Calculated properties

reduced-density amorphous InGaZnO4 (ρ = 5.24 g cm⁻³), O atom (bonded to 1 Ga and 3 Zn; 2.97 Å from the defect) at an O vacancy holding one H (charge -1; as H on metal; the missing O was bonded to 2 Ga and 1 Zn; nearest metals Ga at 1.8 Å, Ga at 1.9 Å, Zn at 2.4 Å, Zn at 3.1 Å and Zn at 3.3 Å)
functional: HSE06 on r2SCAN geometries
remark: such values missed their lab check; a learned potential made the glass; metals trap two of the electrons, and in HSE06 such forms are almost never as stable as charge +1
quadrupole coupling C_Q of ¹⁷O: 2.23 MHz

In-Ga-Zn oxide (amorphous, 4:1:1 metal atomic ratio), O atom (bonded to 3 In and 1 Zn; 2.60 Å from the defect) at interstitial H (charge -1; as H on metal; nearest metals In at 1.8 Å, In at 2.1 Å, Zn at 2.2 Å, Zn at 2.8 Å and Ga at 3.0 Å)
functional: LAK on r2SCAN geometries
remark: such values missed their lab check; a learned potential made the glass; the structure isn't a minimum in HSE06; usually not the lowest form at this charge
quadrupole coupling C_Q of ¹⁷O: -3.43 MHz